First-principles data

SrMg2Ge2 (I4/mmm, No. 139) / DFT-r2SCAN / average volume per atom 23.4 Å³/atom